DFT results

Compound, Space group, System, Theory, Remark, Isotropic ⁶⁹Ga hyperfine coupling a [MHz], Axial ⁶⁹Ga hyperfine coupling b (A∥ = a + 2b) [MHz]
InGaZnO₄, "P2/m, no. 10", "vacancy-H pair (V_Ga–Hᵢ), Ga and Zn ordered in rows, charge -1, spin 1/2, about C1 symmetry, nucleus: Ga with 5 O at 1.86 to 2.18 Å, 1.89 Å from the atom with the most spin", hybrid DFT (HSE06), this charge is never the stable one; the isotropic part lacks core polarization, -90.4, -0.89
zinc-blende GaAs, F-43m, "Cl on As's site, charge +1, spin 1/2, about C3v symmetry, nucleus: Ga with 3 As at 2.45 to 2.46 Å, with the most spin", DD-PBE0 on HSE06 geometries, this charge is never the stable one; the isotropic part lacks core polarization, 1890, 67.7
β-Ga₂O₃, -, "Ga vacancy (VGa), charge -2, spin 1/2, on the Ga site with 4 O at a mean 1.84 Å, about Cs symmetry, nucleus: Ga with 6 O at 1.91 to 2.11 Å, 1.98 Å from the atom with the most spin, mean of 2 alike", PBEsol on HSE06 geometries, the state is in doubt; the isotropic part lacks core polarization, -90.9, -0.35
wurtzite GaN, P63mc, "O on N's site next to a vacancy of Ga, charge +1, spin 3/2, about Cs symmetry, nucleus: Ga with 4 N at 1.93 to 1.95 Å, 1.93 Å from the atom with the most spin", PBEsol on HSE06 geometries, a state with opposed spins is lower; the ground state is unsure; the isotropic part lacks core polarization, -29.0, 0.60
rutile SnO₂, -, "Ga-for-Sn substitution (GaSn), charge +1, spin 1, about C2v symmetry, nucleus: Ga with 6 O at 1.90 to 2.21 Å, part of the defect, 2.21 Å from the atom with the most spin", PBEsol on HSE06 geometries, not a gapped ground state in this method; the isotropic part lacks core polarization, -31.8, 0.34
GaP, -, "Ga interstitial (Gaᵢ), charge +2, spin 1/2, about Td symmetry, nucleus: Ga with 4 P at 2.33 to 2.47 Å and 1 Ga at 2.87 Å, 2.87 Å from the atom with the most spin, mean of 6 alike", r2SCAN on HSE06 geometries, the isotropic part lacks core polarization; in a test radical the isotropic part was over 25% off the all-electron value, 131, 3.17